Computed values

When monoclinic EuKPSe4 (P21/m, No. 11) is calculated with vdW-DF-cx, the spin moment at the Eu site is 6.73 Bohr magnetons.